{"formula": "PtNiAl2", "sg": "Pmn21", "xc": "DFT-PBEsol", "DOS within ~0.2 eV of EF [states/eV per atom]": 0.351}
{"formula": "Sn3Si7", "sg": "R3m", "case": "-3% biaxial strain in the (0001) plane", "xc": "DFT-PBEsol", "remark": "doubtful", "DOS within ~0.2 eV of EF [states/eV per atom]": 0.115}